monoclinic Ce₂NiRu [#14]
functional: DFT-r2SCAN
density: 9.04 g/cm³
energy above competing phases: 112 meV/atom
cohesive energy: 5.06 eV/atom
states at Fermi level: 1.16 per eV per atom